| crystal | system | functional | remark | min. d(Al–F), adsorbate Al to surface F [Å] |
|---|---|---|---|---|
| AlCl3 adsorption on TiN(111) carrying a complete F overlayer in the positions of the next N plane | coverage 1.08 × 10¹⁴ cm⁻², molecular state | vdW-DF2 | an idealized termination; at best metastable, as a reacted form is lower in r2SCAN+rVV10 | 2.02 |
| TMA on Si(111) terminated by one F per top-layer Si atom | coverage 0.87 × 10¹⁴ cm⁻², molecular state | r²SCAN+rVV10 | an idealized termination | 2.37 |